Simulation summary

1. AlN (aluminum nitride), Ge–Hf defect pair (Ge_Al–Hf_Al), charge -2, atom: N with 3 Al at 1.78 to 1.95 Å and 1 Hf at 2.01 Å, 2.0 Å from the defect: PBEsol ΔSCF on r2SCAN geometries (remark: such values missed their lab check) N 1s BE shift vs. pristine crystal -2.39 eV
2. adsorbate-free cubic-phase TaN(100) with structural distortion, N atom (bonded to C and N, and to Ta of the surface) of intact adsorbed benzotriazole, areal coverage of 0.65 per square nanometer: PBEsol ΔSCF on r2SCAN+rVV10 geometries (remark: not checked against measurements; the thin slab distorts; the surface is metastable, as it has a lower form; the slab is probably too thin, so it may be 0.4 eV off) core-level N 1s binding-energy shift (relative to N bonded to N and C in gaseous benzotriazole, after adding the adsorbate-free surface's work function) -2.83 eV
3. Si4O5N2 on Si(001), N atom (bonded to 3 Si at 1.72 to 1.76 Å; 3.4 Å from the defect's centre; 3.9 Å into the amorphous Si4O5N2 from the interface) at an N dangling bond (backed by two Si) with added F (charge 0; 3.7 Å into the amorphous Si4O5N2 from the interface) in a stack: HSE06 ΔSCF (remark: atoms' shifts narrowly missed their lab check; one small model of the interface) N 1s core-level shift with respect to the mean binding energy in the interior of a-Si4O5N2 without the defect 0.14 eV
4. pseudomorphic Al0.25Ga0.75N on GaN(0001), N atom (bonded to 4 Ga at 1.89 to 1.99 Å; 3.2 Å from the defect's centre; 1.6 Å into the GaN from the interface at the Ga face (0001) of GaN) at an N vacancy with added H (charge +2; 1.4 Å into the GaN from the interface at the Ga face (0001) of GaN) in a stack: HSE06 ΔSCF (remark: atoms' shifts narrowly missed their lab check; one small model of the interface; the alloy is an ordered stand-in; the passivant doesn't stay bonded at the defect) N 1s binding energy minus its average over interior sites of the GaN without the defect 0.95 eV